Computed values

LAK on r2SCAN geometries gives a Ga atom (with a share of the trapped electrons; neighbours O at 1.90, 1.93 and 1.94 Å; nearest metal Zn at 2.49 Å; 3.8 Å from the defect) at an O vacancy (charge 0; the missing O was bonded to 2 Ga and 1 Zn; nearest metals Ga at 2.3 Å, Zn at 2.7 Å, Ga at 3.1 Å, Ga at 3.2 Å and Zn at 3.5 Å) in InGaZnO4 with an amorphous structure (remark: such values missed their lab check; a learned potential made the glass; includes a lasting rearrangement of the glass) a quadrupole coupling C_Q of ⁷¹Ga of -25.4 MHz and a field-gradient asymmetry η of 0.22.